Computed values

Calculations on Sn migration by the interstitial mechanism in TiB2 (space group P6/mmm) with optB86b-vdW on r2SCAN geometries (remark: not checked against measurements; may not be converged with the cell's size; a lower path may be missing) yield a solution energy at the highest saddle point, relative to bulk Sn of 17.11 eV.

With PBEsol on r2SCAN geometries, we obtain for Ir diffusing interstitially in tungsten disilicide (space group I4/mmm) (remark: not checked against measurements; may not be converged with the cell's size) a solution energy at the highest saddle point, relative to bulk Ir of 8.05 eV.

Calculations on Be diffusing interstitially in titanium (space group P63/mmc) with optB86b-vdW on r2SCAN geometries (remark: not checked against measurements) yield a solution energy at the highest saddle point, relative to bulk Be of 2.11 eV.

Calculations on Ir diffusing interstitially in hafnium (space group P63/mmc) with DFT (r2SCAN) (remark: not checked against measurements; a lower path may be missing) yield a solution energy at the highest saddle point, relative to bulk Ir of 1.12 eV.

Calculations on Cr diffusing interstitially in tantalum (space group Im-3m) with RPBE on r2SCAN geometries (remark: not checked against measurements) yield a solution energy at the highest saddle point, relative to bulk Cr of 3.81 eV.